Computed values

The (11-20) surface plane of hexagonal ZrNbN<sub>2</sub> (space group P-6m2, hexagonal) (9.2 Å thick film) was studied in DFT-PBE, where its work function equals 3.79 eV.